Simulation summary

Cu2Ga2Te3S [C2, no. 5] was studied in an optimally tuned hybrid with spin-orbit coupling, where its calculated energy gap equals 1.49 eV.